Computed values

Compound	Case	Functional	Remark	Initial-state O 1s binding-energy shift (relative to its element's mean in the defect-free film) [eV]	Initial-state O 1s binding-energy shift (relative to the same atom without the defect) [eV]
low-density a-InGaZnO4 (ρ = 4.75 g/cm³)	O atom (bonded to 1 In and 2 Ga; 3.86 Å from the defect) at an O vacancy holding two H (charge +2; as one H on metal and a hydroxyl; the missing O was bonded to 2 In, 1 Ga and 1 Zn; nearest metals Ga at 1.9 Å, In at 2.2 Å, In at 2.6 Å, Zn at 2.6 Å and Zn at 3.5 Å)	DFT-r2SCAN	not checked against measurements; a learned potential made the glass; without the cell's charged background, about 0.2 eV higher per unit of positive charge; with the core hole its sign may differ	-0.33	0.20
amorphous mixed oxide of indium, gallium and zinc in the atomic proportions 4:2:3	O atom (bonded to 1 In, 2 Ga and 1 Zn; 2.98 Å from the defect) at an O vacancy (charge 0; the missing O was bonded to 2 In and 1 Ga; nearest metals Ga at 1.6 Å, In at 1.8 Å, In at 1.9 Å, In at 3.1 Å and Ga at 3.3 Å)	DFT-r2SCAN	not checked against measurements; a learned potential made the glass; with the core hole its sign may differ	0.12	-0.16
amorphous mixed oxide of indium, gallium and zinc in the atomic proportions 1:1:2	O atom (bonded to 1 In and 2 Zn; 2.67 Å from the defect) at an O vacancy holding two H (charge +2; as one H on metal and a hydroxyl; the missing O was bonded to 2 In and 2 Zn; nearest metals In at 2.0 Å, Zn at 2.5 Å, In at 2.8 Å, Zn at 3.1 Å and Zn at 3.5 Å)	DFT-r2SCAN	not checked against measurements; a learned potential made the glass; without the cell's charged background, about 0.2 eV higher per unit of positive charge; with the core hole its sign may differ	-0.16	0.05
amorphous In-Zn oxide (In:Zn = 1:3)	O atom (bonded to 1 In and 3 Zn; to 1 In and 4 Zn without the defect; 3.10 Å from the defect) at an O vacancy (charge +2; the missing O was bonded to 3 In and 1 Zn; nearest metals Zn at 1.7 Å, In at 2.6 Å, In at 2.7 Å, In at 2.8 Å and Zn at 3.2 Å)	DFT-r2SCAN	not checked against measurements; a learned potential made the glass; includes a lasting rearrangement of the glass; without the cell's charged background, about 0.2 eV higher per unit of positive charge; with the core hole its sign may differ	-0.17	-0.29
amorphous In-Ga-Zn oxide (In:Ga:Zn = 2:1:1)	O atom (bonded to 2 In and 1 Ga; 2.75 Å from the defect) at an O vacancy holding one H (charge +1; as H on metal; the missing O was bonded to 2 Ga and 1 Zn; nearest metals Ga at 1.8 Å, Zn at 1.9 Å, Ga at 2.6 Å, Ga at 2.7 Å and Ga at 3.7 Å)	DFT-r2SCAN	not checked against measurements; a learned potential made the glass; without the cell's charged background, about 0.2 eV higher per unit of positive charge; with the core hole its sign may differ	-0.19	0.01
amorphous mixed oxide of indium, gallium and zinc in the atomic proportions 1:1:4	O atom (bonded to 1 In and 3 Zn; 3.97 Å from the defect) at an O vacancy holding one H (charge -1; as H on metal; the missing O was bonded to 1 In and 3 Zn; nearest metals Zn at 1.6 Å, Zn at 1.8 Å, In at 2.0 Å, Zn at 2.1 Å and Zn at 3.5 Å)	DFT-r2SCAN	not checked against measurements; a learned potential made the glass; it may ionize in a larger cell; metals trap two of the electrons, and in HSE06 such forms are almost never as stable as charge +1; without the cell's charged background, about 0.2 eV higher per unit of positive charge; with the core hole its sign may differ	0.01	-0.05
amorphous In-Ga oxide (In:Ga = 1:5)	O atom (bonded to 3 Ga; 3.00 Å from the defect) at an O vacancy (charge +2; the missing O was bonded to 1 In and 3 Ga; nearest metals In at 2.0 Å, Ga at 2.2 Å, Ga at 2.4 Å, Ga at 2.8 Å and Ga at 3.3 Å)	DFT-r2SCAN	not checked against measurements; a learned potential made the glass; includes a lasting rearrangement of the glass; without the cell's charged background, about 0.2 eV higher per unit of positive charge; with the core hole its sign may differ	0.52	0.41
amorphous mixed oxide of indium, gallium and zinc in the atomic proportions 2:1:2	O atom (of a hydroxyl; neighbours In at 2.12 Å (which has 6 O), In at 2.20 Å (5 O), Zn at 2.27 Å (5 O); H at 0.987 Å; 0.99 Å from the defect) at interstitial H (charge -1; as a hydroxyl; nearest metals Zn at 2.6 Å, In at 2.7 Å, In at 2.7 Å, In at 2.8 Å and Zn at 3.0 Å)	DFT-r2SCAN	not checked against measurements; a learned potential made the glass; metals trap two of the electrons, and in HSE06 such forms are almost never as stable as charge +1; includes a lasting rearrangement of the glass; without the cell's charged background, about 0.2 eV higher per unit of positive charge; with the core hole its sign may differ	-0.13	0.46
In2O3 in the amorphous phase	O atom (bonded to 3 In; 3.13 Å from the defect) at interstitial H (charge -1; as a hydroxyl; nearest metals In at 2.9 Å, In at 2.9 Å, In at 2.9 Å, In at 3.0 Å and In at 3.0 Å)	DFT-r2SCAN	not checked against measurements; a learned potential made the glass; it may ionize in a larger cell; metals trap two of the electrons, and in HSE06 such forms are almost never as stable as charge +1; includes a lasting rearrangement of the glass; without the cell's charged background, about 0.2 eV higher per unit of positive charge; with the core hole its sign may differ	-0.49	-0.23
amorphous GaZnO_x (Ga/Zn = 1/5)	O atom (bonded to 4 Zn; 3.45 Å from the defect) at an O vacancy (charge +2; the missing O was bonded to 4 Zn; nearest metals Zn at 2.3 Å, Zn at 2.7 Å, Zn at 2.8 Å, Zn at 3.4 Å and Zn at 3.7 Å)	DFT-r2SCAN	not checked against measurements; a learned potential made the glass; without the cell's charged background, about 0.2 eV higher per unit of positive charge; with the core hole its sign may differ	-0.11	0.24
amorphous In-Ga-Zn oxide (In:Ga:Zn = 1:3:2)	O atom (bonded to 2 Ga and 2 Zn; 3.95 Å from the defect) at an O vacancy holding two H (charge 0; as two H on metals; the missing O was bonded to 1 In, 1 Ga and 2 Zn; nearest metals Zn at 1.7 Å, Ga at 1.9 Å, Zn at 2.3 Å, In at 2.4 Å and Zn at 3.5 Å)	DFT-r2SCAN	not checked against measurements; a learned potential made the glass; with the core hole its sign may differ	0.09	0.18
amorphous GaZnO_x (Ga/Zn = 1/2)	O atom (neighbours Ga at 1.86 Å (which has 4 O), Zn at 2.01 Å (4 O), Zn at 2.01 Å (4 O), Zn at 2.18 Å (4 O); 2.73 Å from the defect) at an O vacancy (charge +2; the missing O was bonded to 4 Zn; nearest metals Zn at 2.1 Å, Zn at 2.4 Å, Zn at 2.5 Å, Zn at 2.9 Å and Ga at 3.0 Å)	DFT-r2SCAN	not checked against measurements; a learned potential made the glass; includes a lasting rearrangement of the glass; without the cell's charged background, about 0.2 eV higher per unit of positive charge; with the core hole its sign may differ	0.29	0.39